We ran r2SCAN+rVV10 on WMo$_{3}$SeTe$_{7}$ (P3m1) and found that its V/N is 25.0 Å³ per atom.

When K4ZnP2 (R-3m) (+3% shear strain between [0001] and [1-100]) is calculated with r²SCAN, the strain energy is 0.488 meV atom⁻¹ and the shearing stress is 0.155 GPa.